{"formula": "ZnNi2IrB", "sg": "P4/mmm", "xc": "HSE06 hybrid DFT", "volume [Å³ per atom]": 11.7}
{"formula": "AlPdSrSi2", "sg": "I-4m2", "xc": "DFT (PBEsol)", "resistivity at 300 K [μΩ cm]": 16.9}
{"formula": "NbTi2Mo5", "sg": "I4/mmm", "xc": "r2SCAN meta-GGA", "computed band gap [eV]": 0.00}
{"formula": "HfMgN2", "sg": "I4_1/amd", "case": "[100] axis strained uniaxially by +3.6%", "xc": "HSE06 hybrid DFT", "computed band gap [eV]": 1.72}